DFT (r2SCAN) gives C₁₈H₁₀F₂N₂S₄ (P1̄) (remark: doubtful: it includes the strain energy of another functional's geometry) a formation enthalpy of -0.1 eV/atom.

r2SCAN+D3(BJ) predicts that C12F8N4O2 (C2/m) (remark: doubtful) has an average electron effective mass of 5.59 m_0.

PET-OMat-S (machine-learned potential) gives Pb4CdS3Se2 (I4/mmm) (+1.2% uniaxial strain along [001]) a ΔE vs. the undeformed cell of 0.913 meV atom⁻¹ and a uniaxial stress σ (positive in tension) of 0.859 GPa.

hybrid DFT (HSE06) gives NbW₃Se₅Te₃ (P3m1) (uniaxial [0001] strain of +1.5%) a DOS within ~0.4 eV of EF of 0.203 states/eV per atom.

PET-OMat-S (machine-learned potential) predicts that V4W5 (I4/mmm) has a minimum optical phonon frequency ω_min at the Γ point (imaginary modes negative) of 112.2 cm^-1.

HSE06+D3(BJ) gives MgGeO₂ (I4mm) a computed direct band gap of 2.969 eV.

SCAN+rVV10 predicts that Ta₃Nb₂WC₆ (P3m1) has a DOS within ~0.4 eV of EF of 0.356 states/eV per atom.

DFT (PBEsol) gives MgCuZn₂Se₄ (I4̄2m) a formation enthalpy of -0.6 eV/atom.

DFT-LDA predicts that MgPd₃Cu₂ (P3̄m1) has a formation enthalpy of -0.4 eV/atom.

DFT (r2SCAN) gives Mn4Ni5 (I4/mmm) (remark: not the ground state) a bulk elastic modulus of 130 GPa.

PBEsol+DMFT gives MnNi (Cmmm) a max. long-lived d moment (PM state) of 2.959 μB and a maximum instantaneous local moment of a d shell of 3.278 μB.

rev-vdW-DF2 predicts that BaFe₂P₄O₁₄ (C2/c) (remark: not the ground state) has a net magnetization of 0.5 μB/atom.

optB88-vdW predicts that PoBiBr (P3m1) (uniaxial [112̄0] strain of +3%) has a volume of 37 A^3/atom.

SCAN+rVV10 predicts that Hf₂Sn₃S₆Se₄ (P3m1) has an average electron effective mass of 0.54 m_0.

PBEsol+DMFT predicts that Co3CuAl4 (P2/m) (+2.4% uniaxial strain along [001]) has a max. long-lived d moment (PM state) of 0.208 μB, a maximum instantaneous local moment of a d shell of 1.356 μB and a mass enhancement m*/m of 1.382.

DFT (r2SCAN) predicts that HfNbS₃Te (P3m1) has a computed band gap Eg of 0.0 eV.

DFT-LDA predicts that KNaPH (P3m1) has a computed band gap Eg of 0.9 eV.

MVS gives Tl₄CdHgSi₂Te₈ (P4̄2m) (remark: doubtful) an extinction coefficient at 589 nm of 0.384.

DFT (PBEsol) predicts that Tl₂ZnF₄ (I4/mmm) (remark: without LO-TO splitting) has a highest phonon wavenumber at q = 0 (without LO–TO splitting) of 398 cm^-1.

N12-SX gives CdHfF₆ (R3̄) (at 6 GPa) a computed direct band gap of 8.259 eV.

r2SCAN+D3(BJ) gives C18H10F3NO6S4 (P-1) (at 2 GPa) (remark: doubtful: the cell isn't fully relaxed) a computed band gap Eg of 1.1 eV.

SCAN predicts that Pt5Sn2 (P4/mmm) (+2% uniaxial strain along [110]) has a DOS within ~0.2 eV of EF of 0.193 states/eV per atom.

DFT (r2SCAN) predicts that CsKLaBiS4 (P2/m) has a volume of 30 A^3/atom.

DFT (r2SCAN) predicts that Mg4Zn4S7Se (P3m1) (-3% biaxial strain in the (10-10) plane) has a ΔE vs. the undeformed cell of 13.91 meV atom⁻¹ and an average in-plane normal stress (+ tensile, − compressive) of -3.427 GPa.

optB88-vdW+SOC gives CeNiMg₃Al (Cmcm) a DOS within ~0.4 eV of EF of 1.695 states/eV per atom, a largest local spin magnetic moment μ_spin of 0.608 μB and a maximum absolute local orbital moment of 0.574 μB.

MACE-MPA-0 (machine-learned potential) gives Cu₆SnWS₈ (F4̄3m) a minimum optical phonon frequency ω_min at the Γ point (imaginary modes negative) of 55.96 cm^-1.

DFT (r2SCAN) gives PtGa (Pm-3m) (on the lattice of PtAl) a computed band gap Eg of 0.0 eV. As measured, unstrained PtGa (B20, P213) has a band gap of 0 eV (a metal, no gap).

DFT-LDA gives Zr4PdPt3Ge4 (Pm) (remark: doubtful: the average over energy may be far from the value at the Fermi level itself, and can even change the other way) a DOS within ~0.4 eV of EF of 0.310 states/eV per atom.

rev-vdW-DF2 gives Ti2MoS4Se2 (Cm) a DOS within ~0.2 eV of EF of 0.543 states/eV per atom.

r2SCAN-L gives V₅IrSi₂ (P4̄m2) a DOS within ~0.2 eV of EF of 0.663 states/eV per atom.

hybrid DFT (HSE06) gives Ag₂Cu₂TiS₄ (I4̄2m) a volume of 20 A^3/atom.

DFT-LDA gives Cr2AuSe4 (Fd-3m) (spins parallel) a largest local spin magnetic moment μ_spin of 2.595 μB.